optB88-vdW//rev-vdW-DF2 predicts that the CH$_{3}$CH$_{2}$CH$_{3}$–TiSi$_{2}$(131) adsorption system (Strukturbericht C54 substrate, Si/Ti termination, Miller indices in the a < b < c setting) (remark: the same calculation in rev-vdW-DF2 missed its lab check) has an adsorption energy (negative if bound) of -0.73 eV and a formation energy (against CH4(g) and H2(g)) of 0.61 eV.

rev-vdW-DF2 predicts that the band of the Hf-O stretch of OH bonded to Hf (one mode per cell) at the reacting site after the step O-HfCl3* + H2O → O-HfCl2(OH)* + HCl (earlier: HfCl4 binds at O-H and loses Cl as HCl) on α-cristobalite SiO2(101) with 4.9 single silanols per nm² (1.6 nm² cell) (remark: not checked against measurements; the product may have lower forms; less sure, as it couples to atoms that were held) has an infrared intensity (per cell, field normal to the surface) of 0.3 km/mol.

r²SCAN+rVV10 gives the reaction Cl(g) → Cl(surface) on AlN(10-10) + 13.0 Cl/nm² (adsorbed on the bare surface) (0.93 nm² cell) (remark: not checked against measurements; a rebuilt layer, which a real surface needn't reach) a mean reaction energy (from zero up to this coverage) of -2.61 eV.

r²SCAN+rVV10 predicts that the reaction aniline → C6H6N* + H* (by C-H scission) on bare Cu(110) (1.08 nm² cell) (remark: not checked against measurements) has a reaction energy (from the separated reactants to the adsorbed products) of -1.15 eV.

RPBE on rescaled PBEsol geometries gives the ledge along [011] on the (100) surface terminated by the Al layer of RuAl (ruthenium aluminide) (Pm-3m) (unreconstructed, one layer high, from the vicinal (5 -1 1) surface with terraces 10.5 Å wide, lowest-energy edge termination in PBEsol at midway chemical potentials, whose least coordinated atom is Al with 6 neighbours, stoichiometric) (remark: the same calculation in r2SCAN+rVV10 missed its lab check) a step formation energy per period of 1155 meV and a step formation energy per length of 270.5 meV/Å.

HSE06 on r²SCAN geometries gives c-Ge (Fd-3m) at a substitutional Bi doping level of 3.4×10²⁰ cm⁻³ (atomic fraction 0.781%) (periodic array of neutral dopants, at the undoped r2SCAN lattice, no spin-orbit coupling, conduction band edge taken at L) (remark: this method missed its lab check; the band edge that is followed isn't the host's outermost in this method) a calculated change in the band gap on doping (between the host-like band edges) of -0.037 eV.

ωB97M(2)//PBE0-D3(BJ) predicts that the gas-phase reaction Bi(NH2)3 → Bi(NH2)2 + NH2 (remark: not checked against measurements) has a bond dissociation enthalpy at 298 K of 250.4 kJ/mol.

r²SCAN on HSE06 geometries predicts that a nearest-neighbor V$_{\mathrm{Si}}$–S$_{\mathrm{Si}}$ pair in Si (silicon) (charge -1, spin 1/2, about Cs symmetry, nucleus: Si with 4 Si at 2.36 to 2.38 Å, 6.24 Å from the atom with the most spin, mean of 2 alike) (remark: sensitive to the k-mesh; rough, as it's sensitive to the k-mesh; the isotropic part lacks core polarization) has an isotropic ²⁹Si hyperfine coupling a of -16.7 MHz and an axial ²⁹Si hyperfine coupling b (A∥ = a + 2b) of -1.92 MHz.

PBEsol on r²SCAN+rVV10 geometries gives tetragonal PbTiO$_{3}$ with an oxygen vacancy at a 180° domain wall on the (100) plane (with a and b clamped to SrTiO3, charge +2, defect at (0.5, 0.5, 0) of the non-polar parent's cell, one defect per 65 Å² of wall, wall moving held flat) (remark: not checked against measurements; the defect partly reverses its neighbours; uncorrected for its images' field, which can attract the wall) a barrier for the wall to step through the defect (easier direction) of 0.193 eV, a barrier for the wall to step through the defect (harder direction) of 0.193 eV, a highest overall climb for the wall to pass the defect (easier direction) of 0.539 eV and a highest overall climb for the wall to pass the defect (harder direction) of 0.541 eV.

PBEsol gives antipolar orthorhombic Pbca ZrO$_{2}$ with a neodymium cation fraction of 18.8% and a compensating oxygen-vacancy concentration of 4.69% of O sites (stress-free, one quasi-random Zr26Nd6O61 cell) (remark: not checked against measurements) an energy relative to the monoclinic phase of 0.4 meV per formula unit.

r2SCAN predicts that an O atom (bonded to 2 In and 1 Ga; 2.02 Å from the defect) at an O vacancy (charge +2; the missing O was bonded to 1 In, 1 Ga and 1 Zn; nearest metals In at 2.2 Å, Zn at 2.2 Å, Ga at 2.8 Å, Zn at 3.1 Å and In at 3.5 Å) in amorphous InGaZnO4 of low density (5.24 g/cm³) (remark: such values missed their lab check; a learned potential made the glass; includes a lasting rearrangement of the glass) has a quadrupole coupling C_Q of ¹⁷O of 5.92 MHz and a field-gradient asymmetry η of 0.35.

B3LYP-D4/C-PCM with no outer waters gives aqueous [SnCl3(OH)3]²⁻ (octahedral, singlet) a shortest bond length from Sn to Cl of 2.519 Å, a longest bond length from Sn to Cl of 2.553 Å, a shortest bond length from Sn to hydroxide of 2.056 Å and a longest bond length from Sn to hydroxide of 2.061 Å.

transition-state theory on optB88-vdW//r²SCAN+rVV10 (no better than guessing on published processes) gives the initial uptake of AsH3 with no inhibitor on bare Si(100), with buckled dimers (p(2×2)) versus amorphous Si2N2O with 1.7 NH2, 3.4 OH and 3.4 NH per nm² (precursor at 10 Pa) (remark: r2SCAN+rVV10 missed its lab check on sticking probabilities; first steps on ideal surfaces, not a film's selectivity; one patch of a glass that a learned potential made; the limits are for a further step that takes 1 s or no time; the slab has a lower form; this approach missed its lab check on selectivity) a lower limit of log10 of the uptake rate on bare Si over that on Si2N2O (500 °C) of 10.7, a lower limit of log10 of the uptake rate on bare Si over that on Si2N2O (600 °C) of 8.0, a upper limit of log10 of the uptake rate on bare Si over that on Si2N2O (500 °C) of 15.1 and a upper limit of log10 of the uptake rate on bare Si over that on Si2N2O (600 °C) of 13.6.

rev-vdW-DF2 predicts that the H$_{2}$S/RuO$_{2}$(110) adsorption system with a bare substrate (coverage 0.85 per nm², reacted: split into SH (on Ru) and H (on O), 1 S-H bond opened) (remark: the same calculation in r2SCAN+rVV10 missed its lab check; other products may be lower) has a reactive adsorption energy from the gas (negative if exothermic) of -1.95 eV.

ωB97X-D3(BJ) gives an intermediate of the gas-phase ligand exchange Ni(CH2CHCH2)Cp + Al(CH3)3 → Ni(CH2CHCH2)(CH3) + Al(CH3)2Cp (singlet, with both the old and the new bonds) an entropy at 298 K and 1 bar relative to the separated reactants of -199.7 J/(mol K), a Ni-Al distance (additional bond between the two reactants) of 2.54 Å, a Ni-Al Mayer bond order (additional bond between the two reactants) of 0.20 and a total Hirshfeld charge on the first reactant's atoms of 0.11 e.

rev-vdW-DF2 predicts that an interstitial F atom beneath the tetragonal WSi$_{2}$(112) surface with Si termination (1.2 F atoms/nm², most stable site up to 2.15 Å deep) has a height of F above the clean surface's top atoms of -2.16 Å, a distance from F to the nearest Si of 1.78 Å, a distance from F to the nearest W of 2.20 Å and a Bader charge of F of -0.92 e.